First-principles data

crystal, space group, functional, remark, NiO–NiSe mixing energy (P42/mmc endmembers as reference) [meV atom⁻¹]
orthorhombic Ni2SeO, Fmmm, HSE, doubtful: the cell and its end members may not have kept one structure, 343.6